First-principles data

| Compound | Space group | Method | Density [g/cm³] | Energy above competing phases [meV/atom] | Cohesive energy [eV/atom] |
|---|---|---|---|---|---|
| Mg3NTe2 | Cm | r2SCAN+rVV10 | 3.84 | 231 | 3.27 |